Calculated properties

At the DFT-r2SCAN level, O on N's site with added H near the interface of Al2O3 on GaN(0001) (Ga-face GaN(0001)/Al2O3, interface no. 1, 4.1 Å on the GaN side) (remark: one site in one model; a metastable level in HSE06; the passivant doesn't stay bonded at the defect; the same calculation in HSE06 missed its lab check) shows a (+1/0) charge transition level above the VBM of GaN of 0.55 eV.

According to TASK, a Ga vacancy near the interface of SiO2 on the polar faces of GaN (1.2 Å into the GaN from interface 2, the N face, (000-1), of GaN against SiO2, at a site bonded to 4 N) (remark: one site in one model; one charge is only metastable; includes a wider rearrangement of the stack; not converged with the cell's size; the same calculation in HSE06 missed its lab check) has a (+4/+3) charge transition level above the VBM of GaN of -0.51 eV.

At the DFT-HSE06 level, an N dangling bond (backed by two Si) with added F near the interface of Si3N4 on the polar faces of GaN (2.7 Å into the amorphous Si3N4 from interface 1, the Ga face, (0001), of GaN against Si3N4) (remark: one site in one model; a lower structure may be missing; the passivant doesn't stay bonded at the defect; the defect moves or rebonds away from this site; this method missed its lab check) shows a (0/-1) charge transition level above the VBM of GaN of 1.10 eV and a (-1/-2) charge transition level above the VBM of GaN of 1.91 eV.

According to TASK, a Ga vacancy with added H near the interface of pseudomorphic Al0.25Ga0.75N on GaN(0001) (4.2 Å into the Al0.25Ga0.75N from interface 1, the Ga face, (0001), of GaN against Al0.25Ga0.75N) (remark: one site in one model; a metastable level in HSE06; the defect moves or rebonds away from this site; the same calculation in HSE06 missed its lab check) has a (+4/+3) charge transition level above the VBM of GaN of 0.03 eV and a (+3/+2) charge transition level above the VBM of GaN of 0.82 eV.